Q: What does HSE06//r2SCAN+rVV10 give for the removal of one surface atom as SiH3(g) on 4H-SiC(0001), with one H on each top Si atom, after adsorbing 12.2 H per nm² (surface area of 0.98 nm² per cell) (remark: not checked against measurements; a rebuilt layer, which a real surface needn't reach; an upper bound; on the hexagonally stacked one of this polytype's two terraces)?
A: The lowest removal energy found among the sites, with any ligands supplied by the surface is 2.98 eV.

Task: estimate the rev-vdW-DF2//r2SCAN+rVV10 result for the removal of one surface atom as H2O(g) on amorphous SiO2 with free OH (rearranged, 4.1 HCl adsorbed per nm²) (surface area of 1.45 nm² per cell) (remark: not checked against measurements; a rebuilt layer, which a real surface needn't reach; an upper bound; one patch of a glass that a learned potential made).
Answer: lowest removal energy found among the sites, with any ligands supplied by the surface 0.58 eV

Q: What does r2SCAN+rVV10 give for the removal of one surface atom as NO(g) on initially bare TiN(100), after adsorbing 22.4 O per nm² (0.71 nm² cell) (remark: not checked against measurements; a rebuilt layer, which a real surface needn't reach; an upper bound; the slab may be too thin)?
A: The lowest removal energy found among the sites, with any ligands supplied by the surface is 5.66 eV.

Q: What does RPBE//r2SCAN+rVV10 give for the removal of one surface atom as TiF4(g) on rearranged form of fluorinated rutile TiO2(110), with terminal F and bridging F, after replacing 3.5 O per nm² by 2 F each (surface area of 1.15 nm² per cell) (remark: not checked against measurements; a rebuilt layer, which a real surface needn't reach; an upper bound; sensitive to the slab's thickness)?
A: The lowest removal energy found among the sites, with any ligands supplied by the surface is -0.13 eV.

Task: estimate the rev-vdW-DF2//r2SCAN+rVV10 result for the removal of one surface atom as GeF4(g) on initially bare Si0.5Ge0.5(100), with buckled dimers (p(2×2)), after adsorbing 3.3 HF per nm² (surface area of 1.23 nm² per cell) (remark: not checked against measurements; an upper bound; one random arrangement of the alloy).
Answer: lowest removal energy found among the sites, with any ligands supplied by the surface 8.73 eV

Task: estimate the RPBE//r2SCAN+rVV10 result for the removal of one surface atom as GeH4(g) on initially clean Ge(100)-p(2×2) with buckled dimers after adsorption of 9.4 H atoms per nm² (surface area of 1.28 nm² per cell) (remark: not checked against measurements; a rebuilt layer, which a real surface needn't reach; an upper bound).
Answer: lowest removal energy found among the sites, with any ligands supplied by the surface 2.37 eV

Task: estimate the rev-vdW-DF2//r2SCAN+rVV10 result for the removal of one surface atom as Ir(g) on N-covered Ir(111) at a coverage of 7.9 N atoms/nm², starting from the clean surface (surface area of 0.76 nm² per cell) (remark: not checked against measurements; an upper bound).
Answer: lowest removal energy found among the sites, with any ligands supplied by the surface 8.55 eV

Task: estimate the r2SCAN+rVV10 result for the removal of one surface atom as CuO(g) on O-covered Cu(100) at a coverage of 3.9 O atoms/nm², starting from the clean surface (surface area of 1.01 nm² per cell) (remark: not checked against measurements; an upper bound).
Answer: lowest removal energy found among the sites, with any ligands supplied by the surface 6.52 eV

Q: What does HSE06//r2SCAN+rVV10 give for the removal of one surface atom as AlF3(g) on hydroxylated α-Al2O3(0001) at 15.3 bridging OH per 100 Å² after adsorbing 5.8 HF per 100 Å² (surface area of 1.37 nm² per cell) (remark: not checked against measurements; a rebuilt layer, which a real surface needn't reach; an upper bound)?
A: The lowest removal energy found among the sites, with any ligands supplied by the surface is 3.89 eV.

Q: What does rev-vdW-DF2//r2SCAN+rVV10 give for the removal of one surface atom as SiF4(g) on F/NH-terminated β-Si3N4(0001) (6.0 F/nm², 6.0 NH/nm²) after adsorption of 1.3 HF/nm² (surface area of 1.50 nm² per cell) (remark: not checked against measurements; a rebuilt layer, which a real surface needn't reach; an upper bound)?
A: The lowest removal energy found among the sites, with any ligands supplied by the surface is 4.06 eV.

Q: What does RPBE//r2SCAN+rVV10 give for the removal of one surface atom as NiBr2(g) on Br-adsorbed NiAl(110) (θ = 4.3 Br/nm², initially adsorbate-free surface) (surface area of 0.92 nm² per cell) (remark: not checked against measurements; an upper bound)?
A: The lowest removal energy found among the sites, with any ligands supplied by the surface is 3.21 eV.

Q: What does RPBE//r2SCAN+rVV10 give for the removal of one surface atom as SiBr(g) on initially clean Si(100)-p(2×2) with buckled dimers after adsorption of 6.8 Br atoms per nm² (surface area of 1.18 nm² per cell) (remark: not checked against measurements; an upper bound)?
A: The lowest removal energy found among the sites, with any ligands supplied by the surface is 4.84 eV.

Task: estimate the r2SCAN+rVV10 result for the removal of one surface atom as HfF4(g) on rearranged surface-fluorinated m-HfO2(-111) slab bearing F, with a further 2 F substituted for each of 2.3 O atoms per nm² (surface area of 1.31 nm² per cell) (remark: not checked against measurements; a rebuilt layer, which a real surface needn't reach; an upper bound).
Answer: lowest removal energy found among the sites, with any ligands supplied by the surface 2.98 eV

Task: estimate the r2SCAN+rVV10 result for the removal of one surface atom as H2O(g) on F-terminated bixbyite In2O3(111) (fluorinated, 3.4 bridging F nm⁻²) with an additional 1.1 HF nm⁻² adsorbed (surface area of 1.78 nm² per cell) (remark: not checked against measurements; a rebuilt layer, which a real surface needn't reach; an upper bound).
Answer: lowest removal energy found among the sites, with any ligands supplied by the surface 1.44 eV

Task: estimate the rev-vdW-DF2//r2SCAN+rVV10 result for the removal of one surface atom as ZnF2(g) on surface of amorphous InGaZnO4, initially clean, with HF adsorbed at an areal density of 1.7 nm⁻² (surface area of 1.16 nm² per cell) (remark: not checked against measurements; a rebuilt layer, which a real surface needn't reach; an upper bound; one patch of a glass that a learned potential made).
Answer: lowest removal energy found among the sites, with any ligands supplied by the surface 4.30 eV

Q: What does rev-vdW-DF2//r2SCAN+rVV10 give for the removal of one surface atom as GaF3(g) on reconstructed bare β-Ga2O3(010) after substitution of F for O (10.2 O sites per nm², 2 F per site) (surface area of 1.37 nm² per cell) (remark: not checked against measurements; a rebuilt layer, which a real surface needn't reach; an upper bound)?
A: The lowest removal energy found among the sites, with any ligands supplied by the surface is 2.20 eV.